First-principles data

Calculations on a Zn atom (neighbours O at 1.90, 1.91, 1.97 and 1.98 Å; nearest metal Zn at 2.91 Å) in low-density non-crystalline InGaZnO4 (mass density 4.75 g/cm³) (defect-free, quenched sample 4) with HSE06 ΔSCF on r2SCAN geometries (remark: not checked against measurements; a learned potential made the glass) yield a ΔBE(Zn 2p) relative to the Zn mean in the defect-free film of -0.65 eV.